DFT results

compound & space group & case & theory & remark & result \\
\hline
HfTi3Cu2 & P4mm & (110) surface, 4.2 Å film & HSE06 & - & E_vac − EF 4.15 eV \\
MoReS3Te & Pm & 2D sheet, 3L & r2SCAN+D3(BJ) & doubtful & E_vac − EF 3.88 eV \\
Pt8Sn & I4/mmm & (100) slab, slab thickness = 8.4 Å & r²SCAN & doubtful & density of electronic states g(E) within roughly 0.2 eV on either side of the Fermi level 1.116 states/eV per atom \\
Sc5S6 & C2/m & (010) slab, slab thickness = 16.3 Å & HSE06 & - & density of electronic states g(E) within roughly 0.2 eV on either side of the Fermi level 0.343 states/eV per atom \\
Sr2CaAg2Al7 & C2/m & neutral Sr vacancy, 36-atom cell & r²SCAN & - & average outward breathing displacement of the defect's nearest neighbours -0.037 Å; largest displacement of a host atom 0.172 Å \\
Nb2W2Se7Te & P1 & sulfur on the selenium site (S_Se) (site 3 of 7), site fraction 1/14 & mTASK & - & density of electronic states g(E) within roughly 0.4 eV on either side of the Fermi level 0.404 states/eV per atom \\
CaMg2Rh & Pnma & - & PET-MAD-S 1.6 (machine-learned potential) & - & formation energy -0.40 eV per atom \\
KAlTi2O6 & C2/c & (010) slab, slab thickness = 11.4 Å & r²SCAN & - & ionization potential 5.78 eV \\
Y3Cu2Ga7 & R-3m & neutral gallium vacancy (V_Ga) (6-fold site), 48 atoms per supercell & r²SCAN & - & average outward breathing displacement of the defect's nearest neighbours -0.142 Å; largest displacement of a host atom 0.149 Å \\
InAlPSb & P21/m & (010) surface, 9.9 Å film & HSE06 & - & density of electronic states g(E) within roughly 0.2 eV on either side of the Fermi level 0.263 states/eV per atom \\
HfZrTi2Fe4Ir4Ga4 & I-42m & - & PET-OMat-S (machine-learned potential) & - & bulk elastic modulus 195 GPa \\
Mg2NiAg & Fm-3m & - & GGA-PBEsol & without LO-TO splitting & highest phonon wavenumber at q = 0 (without LO–TO splitting) 283 cm^-1 \\
Sc5Ag4In & P4/mmm & - & r²SCAN & - & density of electronic states g(E) within roughly 0.4 eV on either side of the Fermi level 0.834 states/eV per atom \\
Ti3VCN3 & R3m & (11-20) slab, slab thickness = 7.4 Å & vdW-DF-C09 & - & E_vac − EF 3.23 eV \\
Ba3Au & R-3m & - & GGA-PBEsol & - & θD from elastic constants 95.24 K \\
Nb3TiC2Ge2 & P3m1 & vanadium on the titanium site, site fraction 1/4 & HSE06 & - & substitution energy 0.77 eV \\